DFT results

[optB88-vdW//rev-vdW-DF2] *CH2CHNH → *CH2CHN + *H on the Al/Ni-terminated NiAl(110) facet (remark: not checked against measurements): reaction energy (each species adsorbed separately) = -0.14 eV
[r²SCAN+rVV10] a-Ta2O5 with a surface OH coverage of 4.7 per nm², reaction O-H* + Ru(tmm)(CO)3 → O-Ru(CO)3(tmm·H)* (Ru(tmm)(CO)3 = tricarbonyl(trimethylenemethane)ruthenium) at a full inhibitor layer of butanethiol (bound by BuSH + OH* → C4H9S* + H2O; 3.1 per nm²), less one molecule per cell,, A = 1.27 nm² per cell (remark: not checked against measurements; one patch of a glass that a learned potential made; the slab has a lower form): reaction energy (from the separated reactants to the adsorbed products) = -0.95 eV
[r²SCAN+rVV10//rev-vdW-DF2] CH3NCH2(ads) → CH3NCH(ads) + H(ads) on the Mo(321) surface (remark: not checked against measurements): reaction energy (each species adsorbed separately) = -0.57 eV
[optB88-vdW//rev-vdW-DF2] BH3* decomposition to BH2* and H* on the (111) face of rhodium carrying 1.3 acetylacetonate groups per square nanometer, 1.57 nm² cell, acac: acetylacetonate (remark: not checked against measurements; a bond is so stretched that an adsorbate may be little more than its pieces): reaction energy (each species adsorbed separately) = -0.13 eV
[optB88-vdW//r²SCAN+rVV10] a-Si3N4 with 4.3 NH2/nm² and 4.3 NH/nm², reaction Mo(PhEt)2 → Mo(PhEt)* + PhEt (Mo(PhEt)2 = bis(ethylbenzene)molybdenum), A = 1.16 nm² per cell (remark: not checked against measurements; a structure isn't fully relaxed; its edge-sharing tetrahedra may be unusually reactive; one patch of a glass that a learned potential made; the slab has a lower form): reaction energy (from the separated reactants to the separated products) = 0.89 eV
[rev-vdW-DF2] Al(CH3)2Cl2(a) → Al(CH3)Cl2(a) + CH3(a) at the Al-terminated Al3Ta(110) surface (remark: this method puts whole depositions too far uphill): reaction energy (each species adsorbed separately) = -0.44 eV
[HSE06-D3(BJ)//r²SCAN+rVV10 with a CCSD(T) cluster correction] Si(001)-(2×1):H surface, apart from the reacting sites, reaction CH3* + H* → CH4(g) (recombinative desorption) at the two atoms of one dimer (Si-CH3 and Si-H), A = 2.36 nm² per surface cell (remark: not checked against measurements): reaction energy (to the separated products) = 1.96 eV, reaction energy (to the adsorbed products, before desorption) = 1.81 eV, desorption energy of the gaseous product = 0.16 eV
[rev-vdW-DF2//r²SCAN+rVV10] a-Al2O3 with a surface OH coverage of 7.2 per nm², reaction O-H* + MoCp2H2 → O-MoH2(C5H5)* + CpH (MoCp2H2 = bis(cyclopentadienyl)dihydridomolybdenum), A = 1.11 nm² per cell (remark: not checked against measurements; one patch of a glass that a learned potential made; the slab has a lower form): reaction energy (from the separated reactants to the adsorbed products) = -0.02 eV, reaction energy (from the separated reactants to the separated products) = 0.61 eV, desorption energy of the gaseous product = 0.63 eV